Computed values

GaN, defect pair of a nitrogen vacancy and magnesium replacing gallium, net magnetization 0 μB (q = +2), 1 μB (q = +1) by HISS (remark: one charge is never the lowest (negative U); such barriers missed their lab check, and real ones can be far lower) => Marcus-theory energy barrier to electron capture, initial charge +2 0.80 eV, classical hole trapping barrier from configuration-coordinate potential energy curves, defect charge +1 before capture 0.03 eV, Marcus barrier for hole capture in charge state +1 0.02 eV
4H-SiC (P63mc, No. 186), defect pair of a silicon vacancy and titanium replacing silicon, Si_h–Si_k site pair, M(q = -2) = 2 μ_B, M(q = -3) = 1 μ_B by r²SCAN (remark: such barriers missed their lab check, and real ones can be far lower) => Marcus-theory energy barrier to electron capture, initial charge -2 0.00 eV